Computed values

gaseous Hf(MeCp)2⁺, doublet, cation of: bis(methylcyclopentadienyl)hafnium / ωB97X-D3(BJ) / shortest Hf-C distance (center to ligand): 2.390 Å / longest Hf-C distance (center to ligand): 2.459 Å / MeCp-Hf-MeCp angle: 141 degrees
gaseous Hf(MeCp)Me, name: methyl(methylcyclopentadienyl)hafnium / ωB97X-D3(BJ) / shortest Hf-C distance (center to ligand): 2.227 Å / longest Hf-C distance (center to ligand): 2.550 Å / C-Hf-MeCp angle: 179 degrees
gaseous Hf(MeCp)2(OMe), name: methoxobis(methylcyclopentadienyl)hafnium / ωB97X-D3(BJ) / shortest Hf-C distance (center to ligand): 2.462 Å / longest Hf-C distance (center to ligand): 2.514 Å / Hf-O distance: 1.959 Å / MeCp-Hf-MeCp angle: 136 degrees / MeCp-Hf-O angle: 112 degrees
gaseous [HfMe4]2 / PBE0-D3(BJ) / shortest Hf-C distance (centre to ligand): 2.204 Å / longest Hf-C distance (centre to ligand): 2.426 Å / intrinsic atomic orbital charge on the central Hf: 1.42 e / Bader charge on the central Hf: 2.30 e / distance between the two central atoms: 3.172 Å
gaseous HfCpBr, name: bromo(cyclopentadienyl)hafnium / ωB97X-D3(BJ) (remark: a ground state's spin is unsure) / shortest Hf-C distance (center to ligand): 2.479 Å / longest Hf-C distance (center to ligand): 2.513 Å / Hf-Br distance: 2.487 Å / Br-Hf-Cp angle: 179 degrees
gaseous Hf(MeCp)(NMe2)2⁺, singlet, cation of: bis(dimethylamido)(methylcyclopentadienyl)hafnium / ωB97X-D3(BJ) / shortest Hf-C distance (center to ligand): 2.438 Å / longest Hf-C distance (center to ligand): 2.492 Å / shortest Hf-N distance (center to ligand): 1.980 Å / longest Hf-N distance (center to ligand): 2.015 Å / smallest MeCp-Hf-N angle: 112 degrees / largest MeCp-Hf-N angle: 123 degrees
gaseous HfCpCl3⁻, doublet, anion of: trichloro(cyclopentadienyl)hafnium / ωB97X-D3(BJ) / shortest Hf-C distance (center to ligand): 2.329 Å / longest Hf-C distance (center to ligand): 2.528 Å / shortest Hf-Cl distance (center to ligand): 2.432 Å / longest Hf-Cl distance (center to ligand): 2.469 Å / smallest Cl-Hf-Cl angle: 94 degrees / largest Cl-Hf-Cl angle: 104 degrees
gaseous Hf(CH2SiMe3)Cl3⁺, doublet, rearranged, cation of: trichloro(trimethylsilylmethyl)hafnium / ωB97X-D3(BJ) / shortest Hf-C distance: 2.598 Å / shortest Hf-Cl distance: 2.293 Å
gaseous HfEtCl2⁺, singlet, rearranged, cation of: dichloro(ethyl)hafnium / ωB97X-D3(BJ) / shortest Hf-C distance: 2.117 Å / shortest Hf-Cl distance: 2.277 Å
gaseous HfCp2(OH)2⁻, doublet, anion of: bis(cyclopentadienyl)dihydroxohafnium / ωB97X-D3(BJ) (remark: more diffuse functions might bind the anion more; the ion is at best metastable) / shortest Hf-C distance (center to ligand): 2.481 Å / longest Hf-C distance (center to ligand): 2.556 Å / shortest Hf-O distance (center to ligand): 2.078 Å / longest Hf-O distance (center to ligand): 2.113 Å / Cp-Hf-Cp angle: 132 degrees / smallest Cp-Hf-O angle: 108 degrees
gaseous HfCp2Br⁺, singlet, cation of: bromobis(cyclopentadienyl)hafnium / ωB97X-D3(BJ) / shortest Hf-C distance (center to ligand): 2.443 Å / longest Hf-C distance (center to ligand): 2.475 Å / Hf-Br distance: 2.489 Å / smallest Br-Hf-Cp angle: 112 degrees / largest Br-Hf-Cp angle: 113 degrees / Cp-Hf-Cp angle: 135 degrees
gaseous Hf(MeCp)Et3 / PBE0-D3(BJ) / shortest Hf-C distance (centre to ligand): 2.223 Å / longest Hf-C distance (centre to ligand): 2.511 Å / intrinsic atomic orbital charge on the central Hf: 1.43 e / Bader charge on the central Hf: 2.24 e
gaseous Hf(MeCp)2(OMe)⁺, singlet, cation of: methoxobis(methylcyclopentadienyl)hafnium / ωB97X-D3(BJ) / shortest Hf-C distance (center to ligand): 2.455 Å / longest Hf-C distance (center to ligand): 2.495 Å / Hf-O distance: 1.902 Å / MeCp-Hf-MeCp angle: 134 degrees / MeCp-Hf-O angle: 113 degrees
gaseous HfCp(OH)2⁻, singlet, anion of: (cyclopentadienyl)dihydroxohafnium / ωB97X-D3(BJ) / shortest Hf-C distance (center to ligand): 2.495 Å / longest Hf-C distance (center to ligand): 2.625 Å / Hf-O distance (center to ligand): 1.993 Å / smallest Cp-Hf-O angle: 120 degrees / largest Cp-Hf-O angle: 124 degrees / O-Hf-O angle: 113 degrees
gaseous HfCpCl2⁺, singlet, cation of: dichloro(cyclopentadienyl)hafnium / ωB97X-D3(BJ) / shortest Hf-C distance (center to ligand): 2.421 Å / longest Hf-C distance (center to ligand): 2.448 Å / Hf-Cl distance (center to ligand): 2.297 Å / Cl-Hf-Cl angle: 116 degrees / Cl-Hf-Cp angle: 121 degrees
gaseous HfPh(OMe)3⁺, doublet, rearranged, cation of: trimethoxo(phenyl)hafnium / ωB97X-D3(BJ) / shortest Hf-C distance: 2.749 Å / shortest Hf-O distance: 1.894 Å
gaseous HfEt(NMe2)⁺, doublet, rearranged, cation of: (dimethylamido)(ethyl)hafnium / ωB97X-D3(BJ) / shortest Hf-C distance: 2.134 Å / Hf-N distance: 1.938 Å
gaseous HfCp2Br2, name: dibromobis(cyclopentadienyl)hafnium / ωB97X-D3(BJ) / shortest Hf-C distance (center to ligand): 2.477 Å / longest Hf-C distance (center to ligand): 2.519 Å / Hf-Br distance (center to ligand): 2.559 Å / Br-Hf-Br angle: 98 degrees / smallest Br-Hf-Cp angle: 106 degrees / largest Br-Hf-Cp angle: 107 degrees
gaseous HfCp2(OH)⁺, singlet, cation of: bis(cyclopentadienyl)(hydroxo)hafnium / ωB97X-D3(BJ) / shortest Hf-C distance (center to ligand): 2.461 Å / longest Hf-C distance (center to ligand): 2.496 Å / Hf-O distance: 1.909 Å / Cp-Hf-Cp angle: 133 degrees / smallest Cp-Hf-O angle: 113 degrees / largest Cp-Hf-O angle: 114 degrees
gaseous HfCp2Br2⁺, doublet, cation of: dibromobis(cyclopentadienyl)hafnium / ωB97X-D3(BJ) / shortest Hf-C distance (center to ligand): 2.489 Å / longest Hf-C distance (center to ligand): 2.564 Å / Hf-Br distance (center to ligand): 2.487 Å / Br-Hf-Br angle: 99 degrees / smallest Br-Hf-Cp angle: 107 degrees / largest Br-Hf-Cp angle: 110 degrees
gaseous HfCp⁺, singlet, cation of: (cyclopentadienyl)hafnium / ωB97X-D3(BJ) (remark: a ground state's spin is unsure) / shortest Hf-C distance (center to ligand): 2.400 Å / longest Hf-C distance (center to ligand): 2.446 Å
gaseous HfCp(OH)3, name: (cyclopentadienyl)trihydroxohafnium / ωB97X-D3(BJ) / shortest Hf-C distance (center to ligand): 2.515 Å / longest Hf-C distance (center to ligand): 2.526 Å / Hf-O distance (center to ligand): 1.945 Å / smallest Cp-Hf-O angle: 113 degrees / largest Cp-Hf-O angle: 114 degrees / O-Hf-O angle: 105 degrees